Crystal	Space group	Case	Theory	Result
NiAs-type SnCu	P6_3/mmc	Pd dopant on a Sn site (Pd(Sn)), doped with 25% palladium	HISS	density of states within about 0.4 eV of the Fermi level 0.344 states/eV per atom
Mn2Fe5Co	I4/mmm	Ni substituting for Co, 1 in 4	PBEsol	density of states within about 0.4 eV of the Fermi level 1.259 states/eV per atom; spin polarisation near the Fermi level 29.82 %; net spin moment of the cell 58.7 μB; largest spin moment on one atom 2.111 μB
BaSrMg2In6	C222	-	HSE06	density of states within about 0.4 eV of the Fermi level 0.252 states/eV per atom; shear modulus (Hill average) 28.77 GPa; Young's modulus (Hill average) 69.37 GPa; highest zone-centre vibration of the computed cell 209.0 cm⁻¹; Poisson's ratio (Hill average) 0.205; longitudinal speed of sound in a polycrystal 3.744 km/s
MnFeSi2	Fm-3m	Ni dopant on a Mn site (Ni(Mn)), substitution level 1/8	optB86b-vdW	density of states within about 0.4 eV of the Fermi level 0.647 states/eV per atom